First-principles data

Formula	Symmetry	System	Functional	E_vac − EF [eV]	experiment
NiSi2	Fm-3m	(111) surface, 9.3 Å film	DFT-PBE	4.50	NiSi2 (Fm-3m): work function 5.03 eV
sudburyite (PdSb)	P63/mmc	(11-20) surface, 8.2 Å film	DFT-PBEsol	4.79	-